Relaxed structures from a DFT study of the etch step (*O)2SiF2 + HCl(g) → (*O)SiClF2 + *OH (HCl breaking the Si-O back bond; once the site has reacted with 2 HF) on bare α-quartz SiO2(0001), closed by siloxane bridges

They can include metastable forms, forms that only their symmetry keeps from distorting, and reference structures, such as a clean host or a free molecule. Many lattices were held, and may come from another functional. Learned potentials proposed many of the starting structures, and made any amorphous part.

A slab (1 Cl, 2 F, 17 H, 77 O and 35 Si atoms), relaxed in r2SCAN+rVV10 with the first 56 atoms held:
132
Lattice="12.8783 0 0 -6.4392 11.153 0 0 0 25" pbc="T T F"
O 4.898 0.035 6
H 0.004 0.703 6.009
O 0.299 1.628 6
H 8.283 2.296 6.009
O 8.578 3.222 6
H 3.683 3.89 6.009
O 3.978 4.815 6
H -0.916 5.483 6.009
O -0.621 6.408 6
H 7.363 7.076 6.009
O 7.658 8.001 6
H 2.764 8.669 6.009
O 3.058 9.595 6
H -1.836 10.263 6.009
H 6.634 0.006 6.192
H 2.035 1.599 6.192
H 10.314 3.192 6.192
H 5.714 4.786 6.192
H 1.115 6.379 6.192
H -3.484 7.972 6.192
H 4.794 9.565 6.192
O 7.541 0.274 6.441
O 2.942 1.867 6.441
O -1.658 3.46 6.441
O 6.621 5.054 6.441
O 2.022 6.647 6.441
O -2.578 8.24 6.441
O 5.701 9.833 6.441
Si 4.106 0.968 7.098
Si -0.493 2.562 7.098
Si 7.786 4.155 7.098
Si 3.186 5.748 7.098
Si -1.413 7.342 7.098
Si 6.866 8.935 7.098
Si 2.267 10.528 7.098
O 9.677 0.514 7.697
O 5.077 2.107 7.697
O 0.478 3.7 7.697
O 8.757 5.293 7.697
O 4.157 6.887 7.697
O -0.442 8.48 7.697
O -5.042 10.073 7.697
O -0.869 1.538 8.291
O 7.41 3.131 8.291
O 2.81 4.724 8.291
O -1.789 6.317 8.291
O 6.49 7.911 8.291
O 1.891 9.504 8.291
O -2.709 11.097 8.291
Si 10.744 0.739 8.89
Si 6.144 2.333 8.89
Si 1.545 3.926 8.89
Si -3.054 5.519 8.89
Si 5.224 7.113 8.89
Si 0.625 8.706 8.89
Si -3.974 10.299 8.89
O 1.087 7.269 9.437
O -3.558 8.85 9.445
O 6.55 0.885 9.467
O 1.91 2.474 9.505
O 10.138 4.058 9.453
O 5.642 5.668 9.465
O 4.714 10.452 9.483
O 10.102 1.568 10.128
O 5.509 3.158 10.11
O 1.007 4.794 10.126
O -3.621 6.367 10.136
O 4.633 7.95 10.13
O 0.074 9.549 10.15
O -4.558 11.124 10.144
Si 1.905 1.457 10.75
Si 10.349 3.063 10.69
Si 5.567 4.65 10.706
Si 0.98 6.291 10.705
Si -3.63 7.867 10.716
Si 4.626 9.442 10.737
Si 0.066 11.052 10.739
O -1 3.302 11.129
H -0.418 2.518 11.277
O 6.872 4.888 11.632
O -0.368 6.451 11.588
O 7.751 0.313 11.694
O 0.598 1.518 11.743
O 3.137 1.808 11.72
O 4.281 4.782 11.683
O 2.201 6.59 11.72
O 7.93 7.976 11.657
O -2.394 8.241 11.687
O 3.314 9.518 11.689
O 5.87 9.791 11.71
O -1.238 11.128 11.703
O 9.435 3.37 11.984
H -0.651 4.083 12.432
Si 7.022 5.007 13.244
Si -0.443 6.101 13.19
Si 7.889 0.355 13.316
Si 3.267 1.875 13.341
O -0.39 4.498 13.307
Si 4.263 4.591 13.304
Si 2.296 6.618 13.342
Si 7.905 7.769 13.278
Si -2.251 8.25 13.305
Si 3.256 9.36 13.316
Si 6.003 9.824 13.329
Si -1.274 10.963 13.328
Si 0.506 1.401 13.406
Si 9.061 3.03 13.521
O 8.024 6.201 13.618
O 4.307 3.034 13.71
O -1.215 9.403 13.733
O 8.986 1.442 13.753
O 7.588 3.617 13.811
O -1.762 6.791 13.796
O 3.267 7.82 13.767
O 6.548 8.399 13.848
O 1.922 10.062 13.845
O -5.85 10.984 13.75
O 3.808 0.461 13.883
O -0.87 1.995 13.945
O 2.928 5.244 13.89
O 5.58 5.295 13.907
O -3.707 8.519 13.943
O 6.428 0.602 13.953
O 1.813 2.147 13.984
H -0.871 2.968 14.045
O 0.817 6.772 13.954
O 4.548 10.077 13.966
O 10.057 3.751 14.561
Si 10.236 4.338 16.042
F -1.171 4.878 16.16
F 9.255 5.537 16.29
Cl 9.923 2.928 17.432
